Hf2Sn3S2Se8 (space group P3m1) / HSE06+D3 / calculated lowest direct bandgap: 1.671 eV
Zn5Te2SSe2 (space group P1), 61% unlike-species pairs, P1 ordering / DFT (PBEsol) / relative energy taking the P1 atomic ordering with 67% unlike-species pairs as zero: 0.074 meV per atom
Ru2As3P (space group Pm), (001)-plane biaxial strain: +2.4% / HSE06 hybrid DFT / calculated bandgap: 0.76 eV
C4H12Sb10S8 (space group P-1), at 2 GPa / r²SCAN+D3(BJ) / harmonic average of the effective mass of holes over crystal directions: 1.086 m_e